{"formula": "bare β-Ga2O3(010)", "case": "surface Ga atom (bonded to 3 O, and to O of the adsorbate; level with the adsorbate-free surface's top heavy atom) beside the adsorbed product of the step H2O → OH* + H* (H2O dissociates at a bond to H), coverage 0.73 per nm²", "xc": "PBEsol ΔSCF on r²SCAN+rVV10 geometries", "remark": "its lab check passed, but had no case like this; the surface is metastable, as it has a lower form; the product may have lower forms", "Ga 2p3/2 BE shift from the substrate signal [eV]": 0.23}